Computed values

Compound; Space group; Functional; Remark; Directional harmonic mean hole mass ⟨1/m_h*⟩⁻¹ [m0]
Cd2Cs2Cl3Br3; Pmm2, #25; r2SCAN; doubtful; 0.918
Ga3Y2N5; R-3m, #166; AM05; -; 0.655